Simulation summary

Crystal; Space group; System; Functional; Computed band gap [eV]
HfGeSeTe3; Cmc21; at 6 GPa; revPBE0; 0.96
Ba3SSe2; #71; applied [001]–[100] shear of +1.5%; TASK; 3.45